HSE06 on r2SCAN geometries gives an In atom (bonded to 6 O at 2.03 to 2.39 Å) in a-InGaZnO4 model prepared by cooling at 270 K/ps (defect-free, quenched sample 1) (remark: such values missed their lab check, which had only other elements; a learned potential made the glass) a C_Q (e²qQ/h) of ¹¹⁵In of -284 MHz.